Calculated properties

HSE12 gives Cu₅Al₇ (space group #38) a calculated bandgap energy of 0.0 eV.
PBEsol+DMFT predicts that FeNi₄PdSb (space group #123) has a calculated bandgap energy of 0.0 eV.
r²SCAN+rVV10 gives SnSi4O9 (space group C2) (at 6 GPa) a calculated bandgap energy of 3.5 eV.
DFT (LDA) gives BaLi₄P₂ (space group #166) a calculated bandgap energy of 0.6 eV.
hybrid DFT (HSE06) gives NiCo2CuAl4 (space group R-3m) a calculated bandgap energy of 0.0 eV.
hybrid DFT (HSE06) predicts that Ti₂SeS (space group #164) has a calculated bandgap energy of 0.0 eV.
DFT (r2SCAN) predicts that CoPtGeSi (space group #26) (applied [001]–[100] shear of +5.4%) has a calculated bandgap energy of 0.0 eV.
hybrid DFT (HSE06) predicts that Fe3Mn2PdNi6 (space group Pmm2) (remark: doubtful: the cell isn't fully relaxed) has a calculated bandgap energy of 0.0 eV.